{"formula": "Ni3Pd2", "case": "(100) slab, ≈7-Å-thick layer, film plane {211} in the underlying cubic frame, outermost Pd exchanged for In", "xc": "PW91", "work function φ [eV]": 4.4}
{"formula": "ZrOS", "sg": "P213", "case": "Cl substituting for S, 1 in 8", "xc": "WC", "remark": "doubtful: it includes the strain energy of another functional's geometry", "ΔE_sub [eV]": 0.6}